Simulation summary

| Crystal | Space group | Theory | Static permittivity |
|---|---|---|---|
| monoclinic AlInO$_{7}$Si$_{2}$ | C2 | DFT (r2SCAN) | 14.4 |
| monoclinic BLiO$_{2}$ | Cc | DFT (PBEsol) | 5.1 |